Computed values

monoclinic VTe2 (No. 12)
functional: r2SCAN+D3(BJ)
remark: doubtful
atomic volume: 25.7 A^3/atom

Pd9AuSn2 intermetallic (No. 123), neutral tin vacancy, periodic cell with 24 atoms
functional: WC
electronic density of states near the Fermi level (within about 0.4 eV): 0.936 states/eV per atom

Ag3Ga2Al6 intermetallic (No. 166), substitutional indium impurity at the aluminum site (next to 9 Al and 3 Ga), site fraction 1/24
functional: DFT (PBEsol)
remark: doubtful
electronic density of states near the Fermi level (within about 0.4 eV): 0.331 states/eV per atom

Al4CdSb4Se (No. 8)
functional: HSE06 hybrid DFT
onset of the high-absorption region (α ≥ 10/μm): 2.804 eV
reflectance at 589 nm: 32.34 %
589 nm refractive index: 3.632
k at 589 nm: 0.129
193 nm refractive index: 1.179
k at 193 nm: 2.541

Mn2Sb2O7 (No. 227), substitutional sulfur impurity at the oxygen site (4-fold site), site fraction 1/28
functional: HSE06 hybrid DFT
remark: not the ground state; doubtful: it includes the strain energy of another functional's geometry
substitutional energy: 1.07 eV

magnesium tin antimonide MgSn2Sb2 (No. 36), (010) facet, t_film = 8.6 Å
functional: r2SCAN+SOC
calculated electronic band gap: 0.18 eV

YAu2Al3 intermetallic (No. 191)
functional: r2SCAN meta-GGA
unit-cell edge length a: 5.497 Å
unit-cell parameter c: 4.256 Å

MgZrNi2 intermetallic, slab cut parallel to the (010) plane, thickness t ≈ 10 Å (ordered-cell indices), Cd substitution at the outermost Mg sites
functional: BEEF-vdW
electronic density of states near the Fermi level (within about 0.2 eV): 0.809 states/eV per atom

InGa2P2Sb (Cm)
functional: r2SCAN meta-GGA
electron effective mass: 0.10 mₑ

Pt2Ag3 intermetallic (No. 139)
functional: HISS
electronic density of states near the Fermi level (within about 0.2 eV): 0.279 states/eV per atom

AgCu3Au4Sn4 intermetallic (No. 12), (010) facet, t_film = 6.5 Å
functional: r2SCAN meta-GGA
mean distance to the closest neighbouring atom: 2.732 Å
film thickness (nucleus to nucleus): 4.063 Å
shortest interatomic contact: 2.646 Å

YZr4Ru5 (P4/mmm), (110) surface, 6.9 Å film
functional: BEEF-vdW
work function: 4.37 eV

ordered YTe0.5Se0.5 (No. 160), neutral yttrium vacancy (site 2 of 2), periodic cell with 28 atoms
functional: DFT (PBEsol)
electronic density of states near the Fermi level (within about 0.4 eV): 0.353 states/eV per atom

Y2Ir3Ga intermetallic (No. 194)
functional: r2SCAN meta-GGA
unit-cell edge length a: 5.531 Å
unit-cell parameter c: 8.074 Å

actinium zinc vanadium nitride AcZn2VN4 (No. 121), neutral zinc-on-nitrogen antisite, periodic cell with 32 atoms
functional: r2SCAN0
remark: doubtful
calculated largest eigenvalue gap in the neighborhood of the Fermi level: 1.401 eV

Fe2CoPt3 intermetallic (No. 123)
functional: AM05
electronic density of states near the Fermi level (within about 0.4 eV): 0.951 states/eV per atom
near-EF spin polarization: -49.55 %
largest atomic spin magnetic moment: 2.942 μB

RhCo2Ni2Al5 intermetallic (No. 123)
functional: DFT (PBEsol)
atomic volume: 11.8 A^3/atom

magnesium tantalum nitride Mg2TaN3 (No. 12)
functional: r2SCAN meta-GGA
atomic volume: 10.4 A^3/atom

PbSnO3 (R-3c), (11-20) surface, 5.8 Å film
functional: HISS
E_vac − E_VBM: 6.53 eV

NaLaSe2 (R-3m), (10-10) surface, 12.5 Å film
functional: TASK
calculated smallest direct gap: 3.052 eV

calcium titanium nitride CaTi2N3 (No. 71)
functional: DFT-LDA
electronic density of states near the Fermi level (within about 0.2 eV): 0.372 states/eV per atom

AgAsO3 (No. 148), neutral silver-on-arsenic antisite, 30 atoms per supercell, pure elements as reference
functional: DFT (PBEsol)
defect formation energy: 5.39 eV

Sc3GeS2 (No. 164)
functional: HSE12+SOC
calculated electronic band gap: 0.00 eV

SnGeIn4Te8 (No. 10)
functional: HLE17
electronic density of states near the Fermi level (within about 0.4 eV): 0.226 states/eV per atom

MgNaSO4F (No. 15)
functional: DD-PBE0
calculated largest eigenvalue gap in the neighborhood of the Fermi level: 10.60 eV
calculated energy gap between occupied and unoccupied states: 10.60 eV

indium gallium telluride InGaTe3 (No. 36)
functional: r2SCAN+D3(BJ)
crystal density: 5.852 g/cc
mean distance to the closest neighbouring atom: 2.676 Å
unit-cell edge length a: 4.235 Å
length of lattice vector b: 21.84 Å
unit-cell parameter c: 6.962 Å
mean nearest-neighbour distance of Te: 2.633 Å

manganese cobalt silicide Mn5Co6Si (No. 71)
functional: DFT (PBEsol)
unit-cell edge length a: 3.954 Å
length of lattice vector b: 5.606 Å
unit-cell parameter c: 11.88 Å
crystal density: 8.277 g/cc
mean distance to the closest neighbouring atom: 2.416 Å
shortest interatomic contact: 2.412 Å

strontium copper bismuth selenide SrCuBiSe3 (No. 11), (010) facet, t_film = 8.2 Å
functional: HSE06 hybrid DFT
γ_surf: 0.43 J/m²

ordered Ge1.5Si3.5C (No. 8), substitutional sulfur impurity at the carbon site (next to 2 Ge and 2 Si), site fraction 1/6
functional: r2SCAN meta-GGA
electronic density of states near the Fermi level (within about 0.4 eV): 0.110 states/eV per atom

hafnium zirconium nitride HfZr3N (No. 221)
functional: r2SCAN meta-GGA
electronic density of states near the Fermi level (within about 0.4 eV): 0.811 states/eV per atom

Mg3Rh2Cu intermetallic (No. 123)
functional: DFT (PBEsol)
lowest ω_opt(Γ) (< 0 if imaginary): 104.7 cm⁻¹

ScTeSe (No. 63)
functional: r2SCAN+rVV10
formation enthalpy: -1.44 eV/atom